Simulation summary

## trigonal SrRuTeO6 (space group P312, no. 149)
MACE-MPA-0 (machine-learned potential) results
minimum optical phonon frequency ω_min at the Γ point (imaginary modes negative): 110.5 cm^-1

## Mg2SiO4 (space group P-3m1), +3.6% uniaxial strain along [11-20]
DFT (PBEsol) results
minimum optical phonon frequency ω_min at the Γ point (imaginary modes negative): 143.6 cm^-1
relative permittivity εr (electronic contribution, averaged over directions): 2.889
orientationally averaged refractive index in the long-wavelength limit: 1.700
measured: unstrained Mg2SiO4 (forsterite, Pnma): refractive index = 1.66 (at 589 nm)

## PtPdNi4 (space group F-43m)
MACE-MPA-0 (machine-learned potential) results
minimum optical phonon frequency ω_min at the Γ point (imaginary modes negative): 58.73 cm^-1

## hexagonal Ti4AlO2S (space group P-6m2, no. 187)
HSE12s results
minimum optical phonon frequency ω_min at the Γ point (imaginary modes negative): 125.3 cm^-1

## wurtzite magnesium selenide
PBEsol+D4 results
minimum optical phonon frequency ω_min at the Γ point (imaginary modes negative): 52.45 cm^-1
relative permittivity εr (electronic contribution, averaged over directions): 4.755
orientationally averaged refractive index in the long-wavelength limit: 2.180
extraordinary minus ordinary refractive index: 0.031
measured: MgSe (phase not stated): refractive index = 2.42 (at 589 nm); MgSe (rock-salt, Fm-3m): electronic permittivity = 5.95

## orthorhombic ordered Hg0.2Cd0.8Se0.8Te0.2 (space group Imm2, no. 44), cell parameters taken from HgZn4Se4Te
HSE06 hybrid DFT results
minimum optical phonon frequency ω_min at the Γ point (imaginary modes negative): -32.55 cm^-1

## rhombohedral ordered In0.5Al0.5P0.75As0.25 (space group R3m, no. 160), under biaxial strain of +3% in the (0001) plane
DFT (PBEsol) results
minimum optical phonon frequency ω_min at the Γ point (imaginary modes negative): 41.17 cm^-1

## tetragonal CaCo2Si2 (space group I4/mmm, no. 139), +3% [110] uniaxial strain, lateral dimensions fixed
MACE-MPA-0 (machine-learned potential) results
minimum optical phonon frequency ω_min at the Γ point (imaginary modes negative): 163.6 cm^-1

## tetragonal MnFeAl2 (space group P4/mmm, no. 123), +2% (100) biaxial strain, out-of-plane dimension fixed
r2SCAN meta-GGA results
minimum optical phonon frequency ω_min at the Γ point (imaginary modes negative): 181.9 cm^-1

## orthorhombic Ti2AgAl3 (space group Cmmm, no. 65)
HSE12 results
minimum optical phonon frequency ω_min at the Γ point (imaginary modes negative): 116.1 cm^-1

## cubic potassium hexafluoronickelate (K2NiF6) (space group Fm-3m, no. 225)
r2SCAN meta-GGA results
minimum optical phonon frequency ω_min at the Γ point (imaginary modes negative): 86.68 cm^-1

## gamma-TaNO
HSE06 hybrid DFT results
minimum optical phonon frequency ω_min at the Γ point (imaginary modes negative): 72.66 cm^-1

## rhombohedral ordered CdS0.2Se0.6Te0.2 (space group R3m, no. 160)
PET-MAD-S 1.6 (machine-learned potential) results
minimum optical phonon frequency ω_min at the Γ point (imaginary modes negative): 23.76 cm^-1
mean phonon thermal conductivity κph at a temperature of 300 K: 4.454 W m-1 K-1
lattice thermal conductivity perpendicular to the c axis at 300 K: 4.472 W m-1 K-1
κph ∥ c at 300 K: 4.419 W m-1 K-1
κl,avg (300 K, no isotope scattering): 4.524 W m-1 K-1

## tetragonal CoPb2 (space group I4/mcm, no. 140), cell parameters taken from CoSn2
SevenNet-0 (machine-learned potential) results
minimum optical phonon frequency ω_min at the Γ point (imaginary modes negative): 69.32 cm^-1

## 15R-silicon carbide (space group R3m, no. 160)
Tersoff (force field) results
minimum optical phonon frequency ω_min at the Γ point (imaginary modes negative): 177.7 cm^-1

## cubic ScPdCuSn (space group F-43m, no. 216)
DFT (PBEsol) results
minimum optical phonon frequency ω_min at the Γ point (imaginary modes negative): 99.48 cm^-1
e-ph coupling constant: 0.466
electronic MFP λe (T = 300 K): 5.001 nm

## trigonal Ga5AlP5As (space group P3m1, no. 156)
r2SCAN meta-GGA results
minimum optical phonon frequency ω_min at the Γ point (imaginary modes negative): 50.57 cm^-1
mean phonon thermal conductivity κph at a temperature of 300 K: 63.40 W m-1 K-1
lattice thermal conductivity perpendicular to the c axis at 300 K: 71.02 W m-1 K-1
κl,avg (300 K, no isotope scattering): 66.51 W m-1 K-1

## tetragonal TiPd5P (space group P4/mmm, no. 123)
PET-OMat-S (machine-learned potential) results
minimum optical phonon frequency ω_min at the Γ point (imaginary modes negative): 94.07 cm^-1

## cubic Hf3TaCN3 (space group Pm-3m, no. 221)
DFT (PBEsol) results
minimum optical phonon frequency ω_min at the Γ point (imaginary modes negative): 130.4 cm^-1

## Hf3C2N (space group I4/mmm)
DFT (PBEsol) results
minimum optical phonon frequency ω_min at the Γ point (imaginary modes negative): 135.9 cm^-1
ρph(300 K) in the ab plane: 12.18 μΩ-cm
phonon-induced electrical resistivity in the c direction at 300 K: 12.19 μΩ-cm
e-ph coupling constant: 0.365
electronic MFP λe (T = 300 K): 11.79 nm

## AgZnPO4 (space group I-4), -0.8% biaxial strain in the (001) plane
r2SCAN meta-GGA results
minimum optical phonon frequency ω_min at the Γ point (imaginary modes negative): 78.12 cm^-1
relative permittivity εr (electronic contribution, averaged over directions): 2.901
orientationally averaged refractive index in the long-wavelength limit: 1.703
extraordinary minus ordinary refractive index: -0.006

## tetragonal ZnTl2 (space group I4/mcm, no. 140)
DFT (PBEsol) results
minimum optical phonon frequency ω_min at the Γ point (imaginary modes negative): 37.53 cm^-1

## rhombohedral Hf2GaC (space group R-3m, no. 166)
HISS results
minimum optical phonon frequency ω_min at the Γ point (imaginary modes negative): 121.9 cm^-1

## orthorhombic W5Ag (space group Cmmm, no. 65), under biaxial strain of -2% in the (001) plane
MACE-MPA-0 (machine-learned potential) results
minimum optical phonon frequency ω_min at the Γ point (imaginary modes negative): 64.82 cm^-1

## cubic tetrafluorosilane (SiF4) (space group I-43m, no. 217)
HSE06+D3 results
minimum optical phonon frequency ω_min at the Γ point (imaginary modes negative): 107.5 cm^-1

## L12 ScRh3
BEEF-vdW results
minimum optical phonon frequency ω_min at the Γ point (imaginary modes negative): 150.4 cm^-1

## hexagonal NiCuAl2 (space group P-6m2, no. 187)
HSE06 hybrid DFT results
minimum optical phonon frequency ω_min at the Γ point (imaginary modes negative): 113.9 cm^-1

## cubic TiIrBi (space group F-43m, no. 216), P = 2 GPa
SevenNet-0 (machine-learned potential) results
minimum optical phonon frequency ω_min at the Γ point (imaginary modes negative): 130.1 cm^-1

## BaAuZn2Sn (space group I4mm)
SevenNet-l3i5 (machine-learned potential) results
minimum optical phonon frequency ω_min at the Γ point (imaginary modes negative): 28.52 cm^-1

## tetragonal Ag2InBSe4 (space group I-4, no. 82)
DFT (PBEsol) results
minimum optical phonon frequency ω_min at the Γ point (imaginary modes negative): 18.33 cm^-1

## rhombohedral CuFe2IO6 (space group R3, no. 146)
SevenNet-0 (machine-learned potential) results
minimum optical phonon frequency ω_min at the Γ point (imaginary modes negative): 81.80 cm^-1

## trigonal BaIrPdO6 (space group P312, no. 149), -2.4% (0001) biaxial strain, out-of-plane dimension fixed
r2SCAN meta-GGA results
minimum optical phonon frequency ω_min at the Γ point (imaginary modes negative): 95.06 cm^-1